Calculated properties

## magnesium orthosilicate (Mg2SiO4) (P-3m1)
DFT (r2SCAN) results
D_calc: 3.20 g/cc
formation energy with respect to competing phases: 66 meV per atom
atomization energy per atom: 5.79 eV per atom
observed: Mg2SiO4 (olivine, Pnma): density = 3.22 g/cm³

## FeCrS3 (R3c)
DFT (r2SCAN) results
maximum atomic magnetic moment μ_max: 3.52 Bohr magnetons
net magnetization: 0.00 T
energy gain of the FM state over the most stable alternative spin configuration: -132 meV per magnetic atom

## Ga3O4 (Pnnm)
DFT (r2SCAN) results
net magnetic moment μ: 0.00 μ_B/atom

## rock-salt ScS (Fm-3m)
r2SCAN+rVV10 results
D_calc: 3.65 g/cc
atomization energy per atom: 5.80 eV per atom
total density of states (TDOS) at EF: 0.503 per eV per atom
observed: density = 3.66 g/cm³ (NaCl type, 298 K)

## Bi2PdHfSe6 (C2/m)
r2SCAN+rVV10 results
D_calc: 7.19 g/cc
formation energy with respect to competing phases: 88 meV per atom
atomization energy per atom: 3.91 eV per atom

## Bi2Mn2O3Se2 (I4/mmm)
hybrid DFT (HSE06) results
formation enthalpy: -1.13 eV per atom

## Mn9Si7N16 (P-4)
DFT (r2SCAN) results
D_calc: 4.47 g/cc
formation energy with respect to competing phases: 30 meV per atom
atomization energy per atom: 5.28 eV per atom
total density of states (TDOS) at EF: 0.04 per eV per atom

## NiIrO4 (Cmmm)
r2SCAN+U results
D_calc: 8.41 g/cc
total density of states (TDOS) at EF: 0.25 per eV per atom

## La2SbO5 (P1)
the learned potential PET-MAD, at its own relaxed structure and not DFT's results
MLIP-relaxed volume: 15.57 Å³ per atom
MLFF-predicted E_form after MLFF relaxation: -2.836 eV per atom
energy relative to competing phases from a machine-learning potential at its own optimized geometries: 159 meV per atom

## Y4MnFe2AlO12 (P21/c)
DFT (r2SCAN) results
energy of the lowest non-altermagnetic order relative to the lowest altermagnetic order: 0.0 meV per magnetic atom

## Hf6O12(O2) (P-1)
r2SCAN+rVV10 results
formation enthalpy: -3.40 eV per atom

## CoGaNbS4 (Pm)
r2SCAN+rVV10 results
average volume per atom: 19.1 Å³ per atom

## YTa3V2Fe12 (I-4m2)
DFT (r2SCAN) results
D_calc: 9.44 g/cc
formation energy with respect to competing phases: 91 meV per atom
atomization energy per atom: 5.19 eV per atom
total density of states (TDOS) at EF: 1.04 per eV per atom

## SrY2ZnO5 (P21/c)
DFT (r2SCAN) results
net magnetic moment μ: 0.00 μ_B/atom

## silver metagermanate (Ag2GeO3) (Cmc21)
DFT (r2SCAN) results
average volume per atom: 14.3 Å³ per atom

## ScW2Re2C4 (P3m1)
DFT (r2SCAN) results
formation enthalpy: -0.25 eV per atom

## Mn2RhCu4 (Cmmm)
DFT (r2SCAN) results
bulk modulus K: 150 GPa

## KMgAs (P4/nmm)
r2SCAN+rVV10 results
formation enthalpy: -0.85 eV per atom

## V3Rh2 (I4/mmm), (103) surface plane
DFT (r2SCAN) results
work function: 4.11 eV

## Mo9Ge (C2/m)
DFT (r2SCAN) results
average volume per atom: 15.5 Å³ per atom

## ZrCo4Rh5 (P4/m), double counting: fixed, bands: r2scan, kelvin: 600
r2SCAN+DMFT at 600 K with a fixed double counting results
magnetic-ion character at the poorer band edge in DMFT, set to 0 if gapless or if a wide band determines the gap: 0.00 %

## FeVSiO5 (C2/c)
r2SCAN+U results
average volume per atom: 11.2 Å³ per atom

## IrWSe5 (P-3)
r2SCAN+rVV10 results
net magnetic moment μ: 0.00 μ_B/atom

## MgHfZn2 (P3m1)
DFT (r2SCAN) results
remark: the magnetic order is undecided
net magnetic moment μ: 0.21 μ_B/atom

## PrZn3WN5 (Pna21)
DFT (r2SCAN) results
D_calc: 7.17 g/cc
formation energy with respect to competing phases: 72 meV per atom

## Sc3In2N5 (Cmmm)
DFT (r2SCAN) results
formation enthalpy: -1.20 eV per atom

## LiScP8 (P-1)
hybrid DFT (HSE06) results
calculated band gap Eg: 0.47 eV

## Ta12CrAl5C6 (P-62m)
DFT-PBEsol results
D_calc: 11.97 g/cc
formation energy with respect to competing phases: 59 meV per atom
total density of states (TDOS) at EF: 0.38 per eV per atom

## TiSnO2 (R-3m)
r2SCAN+U+rVV10 results
D_calc: 5.84 g/cc
formation energy with respect to competing phases: 201 meV per atom
total density of states (TDOS) at EF: 0.17 per eV per atom

## TiMnH (P4/mmm), u: 4.2, j: 0.57, double counting: fixed, bands: r2scan, kelvin: 600
r2SCAN+DMFT at 600 K with U = 4.2 eV, J = 0.57 eV and a fixed double counting results
magnetic-ion character at the poorer band edge in DMFT, set to 0 if gapless or if a wide band determines the gap: 0.00 %

## Hg4SiO4 (P42/mmc)
r2SCAN+rVV10 results
net magnetic moment μ: 0.00 μ_B/atom

## SiO(SO3) (P3m1)
r2SCAN+rVV10 results
D_calc: 2.50 g/cc
formation energy with respect to competing phases: 321 meV per atom
atomization energy per atom: 4.96 eV per atom